r2SCAN+rVV10 run on single Ru atom adsorbed on a suspended 2H-MoS2 monolayer (remark: not checked against measurements) finished: charge-neutral formation energy, hcp Ru reference = 3.82 eV
r2SCAN+rVV10 run on Nb on Hf's site in free-standing monolayer 1T-HfSe2 (remark: not checked against measurements) finished: formation energy when neutral (from bcc Nb and hcp Hf) = 2.26 eV
rev-vdW-DF2 run on Mn on W's site in free-standing monolayer 2H-WS2 (remark: its spin or shape changed in this method; a lower bound, as the guest's own compounds aren't counted; not checked against measurements) finished: E_form (neutral, W-rich, α-Mn reservoir) = 1.81 eV, E_form (neutral, S-rich, α-Mn reservoir) = -0.68 eV
rev-vdW-DF2 run on single B atom adsorbed on a suspended 2H-WSe2 monolayer (remark: the same atoms are lower as another defect; not checked against measurements) finished: neutral defect formation energy (α-boron reference) = 4.05 eV
r2SCAN+rVV10 run on Ga_Se in free-standing monolayer 2H-MoSe2 (remark: a lower bound, as the guest's own compounds aren't counted; not checked against measurements) finished: neutral defect formation energy under Mo-rich conditions, with μ_Ga referenced to solid Ga = 2.16 eV, neutral defect formation energy under Se-rich conditions, with μ_Ga referenced to solid Ga = 3.19 eV
rev-vdW-DF2 run on an adatom of Sn on free-standing monolayer h-BN (remark: not checked against measurements) finished: neutral defect formation energy (α-tin reference) = 2.77 eV
r2SCAN+rVV10 run on Bi_Te in free-standing monolayer 2H-MoTe2 (remark: not checked against measurements) finished: charge-neutral formation energy, solid Bi and solid Te references = 1.54 eV